Computed values

Sr2HfTiO6 [P4/mmm], at 4 GPa / LDA (remark: doubtful) / reciprocal of the direction-averaged inverse hole effective mass 1.163 m_e
GaAlCo2Ag2O6 [#25], spin-paired calculation / GGA-PBEsol (remark: doubtful: it includes the strain energy of another functional's geometry) / relative energy (reference: run with ferromagnetic initial moments) 327.9 meV per Co atom